Simulation summary

compound  symmetry  case  theory  result
SnSi4C5  I-4m2  +1.5% biaxial strain in (100), no Poisson relaxation  r2SCAN meta-GGA  calculated minimum direct energy gap 1.509 eV
MoPtS4  P2/m  -  DFT-LDA  formation energy -0.59 eV atom⁻¹
LuMn3Fe4O12  Immm  -  PBE+U  lattice parameter a 7.486 Å; b-axis lattice constant 7.503 Å; c-axis length 7.514 Å
Ba2ZrPbO6  Fm-3m  -  GGA-PBE  calculated bandgap 1.92 eV
SnZnO2  P21/m  -  DFT-LDA  calculated minimum direct energy gap 1.289 eV
In3PAsSb  Cm  (001) in-plane biaxial strain of +1.5%  GGA-PBE  E_strained − E_unstrained 3.323 meV/atom; ⟨σ∥⟩ (tension positive) 1.149 GPa
lithium metathiogermanate  Cmc21  -  MACE-MPA-0+D3(BJ) (machine-learned potential)  formation energy -1.00 eV atom⁻¹
Nb2MoCN2  P3m1  -  GGA-PBEsol  ρ0 × λ (∥ c) 57.12 10⁻¹⁶ Ω m²
TaWC2  P4/mmm  (001) in-plane biaxial strain of +1.2%  SevenNet-l3i5 (machine-learned potential)  volume 11.1 Å³ per atom
aluminum vanadate  Cmmm  constrained to the GaVO4 lattice  r2SCAN meta-GGA  average nearest-neighbor distance 1.893 Å; average distance from the Al site to its 6 nearest neighbors 1.944 Å
Mo2S2TeSe  P3m1  uniaxially strained by -0.5% along [11-20]  rev-vdW-DF2  volume 20.0 Å³ per atom
AgAlMo2O8  P2  -  HSE06@PBE  calculated bandgap 2.74 eV
Li2TaNbO6  R-3  -  GGA-PBEsol  calculated minimum direct energy gap 2.842 eV
TaNbN2  P-3m1  +2.25% shear strain between [1-100] and [0001]  GGA-PBEsol  calculated bandgap 0.00 eV
Lu2RuFeSi2  P-4m2  -  PET-OMat-S (machine-learned potential)  formation energy -0.71 eV atom⁻¹
WC-type vanadium nitride  -  -  GGA-PBE  average electron speed at the Fermi level 2.422 10⁵ m/s; relative energy vs. the P63/mmc polymorph -69.60 meV/atom